DFT results

formula & system & method & remark & result \\
\hline
bare TiN(100) surface & Ti atom (in Cl3Ti; bonded to 3 Cl, and to N and Ti of the surface) of the adsorbed product of the step TiCl4 → TiCl3* + Cl*, areal coverage of 0.86 per square nanometer & RPBE ΔSCF on r²SCAN+rVV10 geometries & not checked against measurements; not fully relaxed in its magnetic state; the product may have lower forms; less sure for a transition metal in a compound & Ti 2p3/2 BE shift from Ti with 4 bonded Cl neighbors in TiCl$_{4}$ vapor (WF of the adsorbate-free surface added) -7.83 eV \\
chlorinated rutile TiO2(110), with 2.6 terminal Cl and 2.6 bridging Cl per nm² & surface Ti atom (bonded to 4 O and Cl, and to F of the adsorbate; 2.6 Å below the adsorbate-free surface's top heavy atom) beside reacted F2 (split into 2 × F (on Ti)), areal coverage of 0.87 per square nanometer & r²SCAN ΔSCF on r²SCAN+rVV10 geometries & its lab check passed, but had no case like this; the substrate's Ti line converged slowly; other products may be lower; less sure, as electrons probably drifted into a level that the hole pulls down; less sure for a transition metal in a compound & E$_{B}$(Ti 2p3/2) − E$_{B}$(substrate Ti 2p3/2) 0.01 eV; final-state contribution to the Ti 2p3/2 core-level shift relative to the substrate peak 0.11 eV \\